DFT results

Task: estimate the PBE result for Ba2SO in P4/mmm (remark: doubtful: it includes the strain energy of another functional's geometry).
Answer: energy of mixing from BaO and BaS in the Fm-3m structure 199.0 meV/atom